DFT results

crystal & system & theory & remark & shortest bond from adsorbate C to surface Hf [Å] & shortest bond from adsorbate C to surface F [Å] & largest change in C-H bond length on adsorption [Å] \\
\hline
CH2 adsorbed on fluorinated monoclinic HfO2(-111), with 18.3 F per nm² & coverage 0.76 per nm², intact & r2SCAN+rVV10 & the surface is metastable, as it has a lower form; a bond of the surface opens & 2.27 & 1.50 & 0.013 \\